1. ScNb2MoC3H [R3m], (01-18) slab: DFT (PBEsol) surface formation energy 1.93 J/m^2
2. La2Rh3PdGe4 [P-4m2], (104) slab: DFT (r2SCAN) surface formation energy 1.10 J/m^2
3. LaY(BO3)2 [P21/c], (10-1) slab: DFT (r2SCAN) surface formation energy 0.97 J/m^2
4. Cs3CuZnTe2I2 [I-4m2], (112) slab: DFT (r2SCAN) surface formation energy 0.17 J/m^2